Computed values

Task: estimate the r²SCAN result for a (113) slab of Al2FeGaMn2 (Amm2).
Answer: hydrogen adsorption energy calculated with the r²SCAN functional -0.54 eV